Simulation summary

Calculations on a recoiling Se atom in WSe2 (2H polytype, bonded to 3 W, 150-atom cell at 0 K, at r2SCAN+rVV10's lattice, kicked about 3° off [0001], 47° from pointing at a bonded neighbour, on a line that passes 0.2 Å from the Se atom 3.3 Å ahead) with r2SCAN molecular dynamics yield a greatest kinetic energy of any other atom (after a recoil of 6.91 eV) of 1.1 eV, a greatest kinetic energy of any other atom (after a recoil of 11.9 eV) of 1.8 eV, a greatest kinetic energy of any other atom (after a recoil of 20.6 eV) of 3.4 eV, a greatest kinetic energy of any other atom (after a recoil of 24.8 eV) of 5.6 eV, a greatest kinetic energy of any other atom (after a recoil of 29.7 eV) of 9.7 eV and a greatest kinetic energy of any other atom (after a recoil of 35.7 eV) of 15.4 eV.